First-principles data

compound	symmetry	system	theory	remark	result	experiment
LiO	Pnma, no. 62	-	hybrid DFT (HSE06)	-	formation energy from the elements -1.41 eV/atom	Li2O2 (P63/mmc): formation enthalpy -636 kJ/mol (298 K)
GaCoCuO4	Imma, no. 74	Co-site Pb (Pb_Co), 1/4 substitution	hybrid DFT (HSE06)	not the ground state	electronic density of states near the Fermi level (within about 0.4 eV) 0.085 states/eV per atom; spin polarisation in the vicinity of the Fermi level -81.18 %; M_tot per cell 15.02 μB; maximum local spin moment 2.708 μB	-
Mo3CoNi2Si3	Imm2	(010) surface, 8.1 Å film	DFT (r2SCAN)	-	specific surface energy 1.88 J/m2	-
MnNaRb2F6	I4/mmm, no. 139	-	DFT (PBEsol)	-	maximum local spin moment 3.328 μB	-